Calculated properties

Crystal, Case, Method, Remark, Result
HfO₂/SiO₂/strained-Si₀.₇₅Ge₀.₂₅(001) stack (Si in-plane lattice parameter), "Si dangling bond (backed by two Si and one Ge) with added Cl (charge 0; 0.5 Å into the amorphous SiO2 from the Si0.75Ge0.25/SiO2 interface at the channel's upper face; nearest its centre are Cl at 1.0 Å, Si at 1.0 Å and Si at 2.9 Å) in a stack", PBEsol on HSE06 geometries, atoms' shifts narrowly missed their lab check; one small model of the interface; the alloy is an ordered stand-in, "defect-induced Si 2p core-level binding-energy shift without final-state effects, for an individual atom 1.0 Å from the defect centre 0.69 eV; initial-state contribution to the defect-induced Si 2p binding-energy shift ΔEB, averaged over 2 atoms at a distance of 2.9 Å from the defect center -0.01 eV; defect-induced Ge 2p core-level binding-energy shift without final-state effects, for an individual atom 3.0 Å from the defect centre 0.01 eV; defect-induced O 1s core-level binding-energy shift without final-state effects, for an individual atom 3.4 Å from the defect centre 0.02 eV; defect-induced Si 2p core-level binding-energy shift without final-state effects, for an individual atom 3.9 Å from the defect centre 0.03 eV; defect-induced O 1s core-level binding-energy shift without final-state effects, for an individual atom 3.9 Å from the defect centre -0.02 eV"
model structure 3 for the SiO₂-on-Si(001) system, "regular Si-Si bond with added NH (charge 0; 1.2 Å into the Si from the interface; nearest its centre are N at 0.2 Å, H at 1.1 Å and Si at 1.6 Å) in a stack", PBEsol on HSE06 geometries, atoms' shifts narrowly missed their lab check; one small model of the interface, "defect-induced Si 2p core-level binding-energy shift without final-state effects, for an individual atom 5.1 Å from the defect centre 0.04 eV"
Si₃N₄ on (001)-oriented Si, "Si vacancy (charge -1; spin moment 1 μB; 9.3 Å into the Si from the interface; nearest its centre are Si at 0.9 Å, Si at 2.1 Å and Si at 2.2 Å) in a stack", PBEsol on HSE06 geometries, atoms' shifts narrowly missed their lab check; one small model of the interface, "defect-induced Si 2p core-level binding-energy shift without final-state effects, for an individual atom 0.9 Å from the defect centre 0.57 eV; defect-induced Si 2p core-level binding-energy shift without final-state effects, for an individual atom 2.1 Å from the defect centre -0.20 eV; defect-induced Si 2p core-level binding-energy shift without final-state effects, for an individual atom 2.2 Å from the defect centre -0.25 eV; defect-induced Si 2p core-level binding-energy shift without final-state effects, for an individual atom 2.3 Å from the defect centre -0.28 eV; defect-induced chemical shift of the silicon 2p binding energy (initial state, one atom, lower-valued of 2 environments at 3.5 Å from the defect centre) -0.31 eV; defect-induced Si 2p XPS binding energy shift in the initial-state approximation for the one atom of the higher-valued of 2 types located 3.5 Å from the center of the defect -0.16 eV"
SiO2 on 4H-SiC(11-20), "Si vacancy (charge +2; 2.2 Å into the 4H-SiC from the interface; nearest its centre are C at 0.5 Å, C at 1.6 Å and C at 1.6 Å) in a stack", PBEsol on HSE06 geometries, atoms' shifts narrowly missed their lab check; one small model of the interface; includes a wider rearrangement of the stack; atoms move off their sites, "change in Si 2p binding energy on introducing the defect (initial-state model, single-atom value, 3rd highest among 3 kinds of site 3.0 Å from the defect centre) 1.02 eV; defect-induced chemical shift of the silicon 2p binding energy (initial state, one atom, 2nd highest value among 3 environments at 3.0 Å from the defect centre) 1.09 eV; initial-state Si 2p BE shift due to the defect for the atom with the highest of 3 distinct values 3.0 Å from its center 1.68 eV; change in Si 2p binding energy on introducing the defect (initial-state model, 3-atom average for the lower-valued of 2 kinds of site 3.1 Å from the defect centre) 0.92 eV; defect-induced Si 2p XPS binding energy shift in the initial-state approximation, averaged over the 2 atoms forming the higher-valued of 2 sets located 3.1 Å from the center of the defect 0.99 eV; defect-induced chemical shift of the silicon 2p binding energy (initial state, one atom, lower-valued of 2 environments at 3.2 Å from the defect centre) 0.97 eV"
HfSiO₄ on (001)-oriented Si, "Si dangling bond (backed by two Si and one O) (charge 0; spin moment 1 μB; 0.7 Å into the Si from the interface; nearest its centre are Si at 0.0 Å, O at 1.7 Å and Si at 2.3 Å) in a stack", PBEsol on HSE06 geometries, atoms' shifts narrowly missed their lab check; one small model of the interface, "defect-induced Si 2p core-level binding-energy shift without final-state effects, for an individual atom 3.6 Å from the defect centre 0.04 eV; defect-induced chemical shift of the silicon 2p binding energy (initial state, one atom, lower-valued of 2 environments at 3.7 Å from the defect centre) -0.02 eV; defect-induced Si 2p XPS binding energy shift in the initial-state approximation for the one atom of the higher-valued of 2 types located 3.7 Å from the center of the defect 0.04 eV; initial-state contribution to the defect-induced Si 2p binding-energy shift ΔEB, averaged over 2 atoms at a distance of 3.8 Å from the defect center 0.01 eV; defect-induced Si 2p core-level binding-energy shift without final-state effects, for an individual atom 3.9 Å from the defect centre -0.01 eV; defect-induced O 1s core-level binding-energy shift without final-state effects, for an individual atom 4.0 Å from the defect centre -0.02 eV"
Al2O3 on Si(001), "O vacancy with added 2 H (charge 0; 0.2 Å into the Si from the interface; nearest its centre are Si at 1.0 Å, H at 1.4 Å and O at 1.4 Å) in a stack", PBEsol on HSE06 geometries, atoms' shifts narrowly missed their lab check; one small model of the interface; includes a wider rearrangement of the stack, "defect-induced Si 2p core-level binding-energy shift without final-state effects, for an individual atom 4.1 Å from the defect centre -0.13 eV; defect-induced O 1s core-level binding-energy shift without final-state effects, for an individual atom 4.2 Å from the defect centre 0.17 eV; defect-induced O 1s core-level binding-energy shift without final-state effects, for an individual atom 4.5 Å from the defect centre 0.13 eV; defect-induced O 1s core-level binding-energy shift without final-state effects, for an individual atom 4.8 Å from the defect centre 0.08 eV; defect-induced Al 2p core-level binding-energy shift without final-state effects, for an individual atom 5.1 Å from the defect centre 0.15 eV; defect-induced Si 2p core-level binding-energy shift without final-state effects, for an individual atom 5.1 Å from the defect centre 0.09 eV"
amorphous SiO₂/amorphous InGaZnO₄ heterostructure, "O vacancy (charge +2; 3.2 Å into the amorphous SiO2 from the interface; nearest its centre are O at 2.5 Å, Si at 2.8 Å and O at 3.0 Å) in a stack", PBEsol on HSE06 geometries, atoms' shifts narrowly missed their lab check; one small model of the interface; includes a wider rearrangement of the stack; atoms move off their sites, "defect-induced Si 2p core-level binding-energy shift without final-state effects, for an individual atom 3.8 Å from the defect centre 0.90 eV; defect-induced chemical shift of the oxygen 1s binding energy (initial state, one atom, lower-valued of 2 environments at 3.8 Å from the defect centre) 1.01 eV; defect-induced O 1s XPS binding energy shift in the initial-state approximation for the one atom of the higher-valued of 2 types located 3.8 Å from the center of the defect 1.13 eV; defect-induced Si 2p core-level binding-energy shift without final-state effects, for an individual atom 3.9 Å from the defect centre 1.48 eV; defect-induced O 1s core-level binding-energy shift without final-state effects, for an individual atom 4.0 Å from the defect centre 0.55 eV"